DFT results

crystal, system, theory, remark, result
"ruthenium (0001) surface, bare before adsorption, with 1.3 × 10¹⁴ F atoms/cm² adsorbed", "reaction HF(g) → F(surface) + 1/2 H2(g), lateral cell area of 0.76 nm²", RPBE//r2SCAN+rVV10, r2SCAN+rVV10 missed its lab check, ΔE_r averaged over coverage from 0 to this value -0.04 eV
"(010)-oriented NiSi (Pnma axes, b shortest) with 0.9 bromine atoms per square nanometer adsorbed on its previously bare surface", "reaction HBr(g) → Br(surface) + 1/2 H2(g), lateral cell area of 1.13 nm²", RPBE//r2SCAN+rVV10, not checked against measurements; the starting surface has a lower form, ΔE_r averaged over coverage from 0 to this value -1.21 eV
clean NiAl(110) surface after uptake of 4.3 O atoms/nm², "reaction 1/2 O2(g) → O(surface), lateral cell area of 0.92 nm²", r2SCAN+rVV10, this method missed its lab check, ΔE_r averaged over coverage from 0 to this value -3.67 eV; mean reaction energy between 1.1 nm⁻² and this coverage -3.79 eV
"Si(110), with one H on each top Si atom, after adsorbing 4.8 H per nm²", "reaction H(g) → H(surface), 1.25 nm² cell", r2SCAN+rVV10, "this method missed its lab check on metals; a rebuilt layer, which a real surface needn't reach", ΔE_r averaged over coverage from 0 to this value -2.27 eV
"MgO(100), bare before modification, with each of 5.7 O per nm² replaced by 2 F", "reaction O(surface) + F2(g) → 2 F(surface) + 1/2 O2(g), lateral cell area of 1.41 nm²", rev-vdW-DF2//r2SCAN+rVV10, "not checked against measurements; a rebuilt layer, which a real surface needn't reach", ΔE_r averaged over coverage from 0 to this value -5.15 eV
"rearranged form of bare β-Si3N4(0001), after replacing 2 N by 3 O at 4.0 places per nm²", "reaction 2 N(surface) + 3 H2O(g) → 3 O(surface) + 2 NH3(g), 1.50 nm² cell", HSE06//r2SCAN+rVV10, "not checked against measurements; a rebuilt layer, which a real surface needn't reach; its edge-sharing tetrahedra may be unusually reactive", ΔE_r averaged over coverage from 0 to this value -5.33 eV; mean reaction energy between 2.7 nm⁻² and this coverage -5.40 eV
clean TiN(100) surface after uptake of 11.2 O atoms/nm², "reaction H2O(g) → O(surface) + H2(g), lateral cell area of 0.71 nm²", rev-vdW-DF2//r2SCAN+rVV10, "not checked against measurements; a rebuilt layer, which a real surface needn't reach; the slab may be too thin", ΔE_r averaged over coverage from 0 to this value -0.61 eV
originally adsorbate-free (111) facet of bixbyite Y2O3 after an uptake of 4.6 HF per nm², "reaction HF(g) → HF(surface, split or whole), lateral cell area of 1.94 nm²", HSE06//r2SCAN+rVV10, "not checked against measurements; a rebuilt layer, which a real surface needn't reach", ΔE_r averaged over coverage from 0 to this value -2.26 eV; mean reaction energy between 3.1 nm⁻² and this coverage -2.03 eV
"rearranged form of bare monoclinic HfO2(001), after replacing 0.9 O per nm² by 2 Br each", "reaction O(surface) + 2 HBr(g) → 2 Br(surface) + H2O(g), 1.05 nm² cell", rev-vdW-DF2//r2SCAN+rVV10, not checked against measurements, ΔE_r averaged over coverage from 0 to this value -2.74 eV
clean (110) surface of GaAs following HF adsorption to a coverage of 4.4 molecules/nm², "reaction HF(g) → HF(surface, split or whole), lateral cell area of 1.35 nm²", rev-vdW-DF2//r2SCAN+rVV10, r2SCAN+rVV10 missed its lab check on metals, ΔE_r averaged over coverage from 0 to this value -0.88 eV; mean reaction energy between 2.2 nm⁻² and this coverage -0.92 eV
"aluminum (110) surface, bare before adsorption, with 8.9 × 10¹⁴ H atoms/cm² adsorbed", "reaction H(g) → H(surface), lateral cell area of 0.90 nm²", RPBE//r2SCAN+rVV10, "r2SCAN+rVV10 missed its lab check; a rebuilt layer, which a real surface needn't reach", ΔE_r averaged over coverage from 0 to this value -2.18 eV
"HCl-treated ZnO(10-10) (wurtzite, bare before treatment, 3.0 molecules adsorbed per nm²)", "reaction HCl(g) → HCl(surface, split or whole), lateral cell area of 1.34 nm²", rev-vdW-DF2//r2SCAN+rVV10, not checked against measurements, ΔE_r averaged over coverage from 0 to this value -2.08 eV; mean reaction energy between 1.5 nm⁻² and this coverage -2.04 eV
"initially bare Mo(110), after adsorbing 14.3 Cl per nm²", "reaction HCl(g) → Cl(surface) + 1/2 H2(g), 0.84 nm² cell", rev-vdW-DF2//r2SCAN+rVV10, "r2SCAN+rVV10 missed its lab check; a rebuilt layer, which a real surface needn't reach", ΔE_r averaged over coverage from 0 to this value -1.21 eV
"iridium (111) surface, bare before adsorption, with 7.9 × 10¹⁴ I atoms/cm² adsorbed", "reaction I(g) → I(surface), lateral cell area of 0.76 nm²", RPBE//r2SCAN+rVV10, r2SCAN+rVV10 missed its lab check, ΔE_r averaged over coverage from 0 to this value -1.57 eV
rearranged variant of OH/a-InGaZnO4 after 1.7 Cl-for-OH substitutions per nm², "reaction OH(surface) + HCl(g) → Cl(surface) + H2O(g), lateral cell area of 1.16 nm²", HSE06//r2SCAN+rVV10, not checked against measurements; one patch of a glass that a learned potential made, ΔE_r averaged over coverage from 0 to this value -0.81 eV; mean reaction energy between 0.9 nm⁻² and this coverage -0.67 eV
"initially bare rutile TiO2(110), after replacing 1.7 O per nm² by 2 Br each", "reaction O(surface) + 2 HBr(g) → 2 Br(surface) + H2O(g), 1.15 nm² cell", RPA@PBEsol//r2SCAN+rVV10, "not checked against measurements; a rebuilt layer, which a real surface needn't reach; sensitive to the slab's thickness", ΔE_r averaged over coverage from 0 to this value -1.12 eV
clean GaN(10-10) surface after uptake of 12.2 F atoms/nm², "reaction HF(g) → F(surface) + 1/2 H2(g), lateral cell area of 0.99 nm²", RPBE//r2SCAN+rVV10, "not checked against measurements; a rebuilt layer, which a real surface needn't reach", ΔE_r averaged over coverage from 0 to this value -0.27 eV
"initially bare Si0.5Ge0.5(100), with buckled dimers (p(2×2)), after adsorbing 3.3 F per nm²", "reaction HF(g) → F(surface) + 1/2 H2(g), 1.23 nm² cell", RPBE//r2SCAN+rVV10, r2SCAN+rVV10 missed its lab check on metals; one random arrangement of the alloy, ΔE_r averaged over coverage from 0 to this value -1.47 eV
"hydroxylated rutile SnO2(110), with 4.7 terminal OH and 4.7 bridging OH per nm², after adsorbing 3.1 HF per nm²", "reaction HF(g) → HF(surface, split or whole), lateral cell area of 1.29 nm²", r2SCAN+rVV10, not checked against measurements; sensitive to the slab's thickness, ΔE_r averaged over coverage from 0 to this value -1.06 eV; mean reaction energy between 1.6 nm⁻² and this coverage -1.11 eV
"tungsten (110) surface, bare before adsorption, with 7.1 × 10¹⁴ Cl atoms/cm² adsorbed", "reaction 1/2 Cl2(g) → Cl(surface), lateral cell area of 0.85 nm²", r2SCAN+rVV10, this method missed its lab check, ΔE_r averaged over coverage from 0 to this value -2.93 eV; mean reaction energy between 4.7 nm⁻² and this coverage -2.65 eV
"initially bare RuAl(110), after adsorbing 8.0 H per nm²", "reaction 1/2 H2(g) → H(surface), 1.00 nm² cell", r2SCAN+rVV10, this method missed its lab check; r2SCAN+rVV10's magnetism here may be an artefact, ΔE_r averaged over coverage from 0 to this value -0.84 eV; mean reaction energy between 4.0 nm⁻² and this coverage -0.87 eV
"nickel (100) surface, bare before adsorption, with 12.5 × 10¹⁴ N atoms/cm² adsorbed", "reaction NH3(g) → N(surface) + 3/2 H2(g), lateral cell area of 0.96 nm²", r2SCAN+rVV10, "this method missed its lab check; a lower structure may exist; a rebuilt layer, which a real surface needn't reach; its electronic state is in doubt; the slab may be too thin", ΔE_r averaged over coverage from 0 to this value 0.47 eV
"hydroxylated α-Al2O3(0001) with 15.3 bridging OH/nm², after adsorption of 5.8 HCl/nm²", "reaction HCl(g) → HCl(surface, split or whole), lateral cell area of 1.37 nm²", r2SCAN+rVV10, not checked against measurements, ΔE_r averaged over coverage from 0 to this value -0.69 eV; mean reaction energy between 4.4 nm⁻² and this coverage -0.59 eV
"copper (110) surface, bare before adsorption, with 16.7 × 10¹⁴ N atoms/cm² adsorbed", "reaction N(g) → N(surface), lateral cell area of 0.72 nm²", RPBE//r2SCAN+rVV10, "r2SCAN+rVV10 missed its lab check; a rebuilt layer, which a real surface needn't reach; the slab may be too thin", ΔE_r averaged over coverage from 0 to this value -3.73 eV
initially clean bixbyite In2O3(111) with 1.7 O atoms per nm² each replaced by 2 Br, "reaction O(surface) + 2 HBr(g) → 2 Br(surface) + H2O(g), lateral cell area of 1.78 nm²", RPBE//r2SCAN+rVV10, not checked against measurements, ΔE_r averaged over coverage from 0 to this value -2.29 eV; mean reaction energy between 0.6 nm⁻² and this coverage -2.17 eV
"4H-SiC(0001), with one OH on each top Si atom, after replacing 1.0 OH per nm² by Cl", "reaction OH(surface) + 1/2 Cl2(g) → Cl(surface) + 1/2 O2(g) + 1/2 H2(g), 0.98 nm² cell", rev-vdW-DF2//r2SCAN+rVV10, r2SCAN+rVV10 missed its lab check on metals; on the hexagonally stacked one of this polytype's two terraces; the starting surface has a lower form, ΔE_r averaged over coverage from 0 to this value 1.94 eV
"rearranged form of bare β-Ga2O3(010), after replacing 7.3 O per nm² by 2 Cl each", "reaction O(surface) + Cl2(g) → 2 Cl(surface) + 1/2 O2(g), 1.37 nm² cell", RPBE//r2SCAN+rVV10, "not checked against measurements; a rebuilt layer, which a real surface needn't reach", ΔE_r averaged over coverage from 0 to this value -0.38 eV
"AlN(10-10), bare before modification, with each of 3.2 N per nm² replaced by 3 F", "reaction N(surface) + 3 HF(g) → 3 F(surface) + NH3(g), lateral cell area of 0.93 nm²", r2SCAN+rVV10, not checked against measurements, ΔE_r averaged over coverage from 0 to this value -6.21 eV; mean reaction energy between 2.2 nm⁻² and this coverage -5.32 eV
clean InP(110) surface after uptake of 12.2 Cl atoms/nm², "reaction 1/2 Cl2(g) → Cl(surface), lateral cell area of 1.47 nm²", RPBE//r2SCAN+rVV10, "r2SCAN+rVV10 missed its lab check on metals; a rebuilt layer, which a real surface needn't reach", ΔE_r averaged over coverage from 0 to this value -1.23 eV; mean reaction energy between 10.9 nm⁻² and this coverage -0.78 eV
cubic TaN(100) + 7.8 Cl/nm² (adsorbed on the bare surface), "reaction 1/2 Cl2(g) → Cl(surface), lateral cell area of 0.77 nm²", rev-vdW-DF2//r2SCAN+rVV10, not checked against measurements; r2SCAN+rVV10's magnetism here may be an artefact; the starting surface has a lower form, ΔE_r averaged over coverage from 0 to this value -2.54 eV; mean reaction energy between 5.2 nm⁻² and this coverage -2.23 eV
"platinum (111) surface, bare before adsorption, with 5.0 × 10¹⁴ Br atoms/cm² adsorbed", "reaction HBr(g) → Br(surface) + 1/2 H2(g), lateral cell area of 0.80 nm²", r2SCAN+rVV10, this method missed its lab check; r2SCAN+rVV10's magnetism here may be an artefact, ΔE_r averaged over coverage from 0 to this value -1.11 eV